Calculated properties

* h-boron nitride, magnesium replacing boron complexed with oxygen replacing nitrogen, at the measured lattice, charge 0, atom: Mg with 3 N at 1.88 to 2.18 Å and 1 O at 1.92 Å, part of the defect: HSE06 ΔSCF on r2SCAN geometries (remark: such values missed their lab check, which had only other elements; the frozen core may make Mg's shifts 10 to 20% too large) Mg 2p core-level shift with respect to Mg_B in the -1 charge state 2.01 eV
* rhombohedral LaAlO3 (R-3c), Mg on Al's site next to Si on Al's site, charge 0, atom: Mg with 6 O at 1.99 to 2.06 Å, part of the defect: PBEsol ΔSCF on r2SCAN geometries (remark: such values missed their lab check, which had only other elements; the frozen core may make Mg's shifts 10 to 20% too large) Mg 2p core-level shift with respect to Mg_Al in the -1 charge state 0.26 eV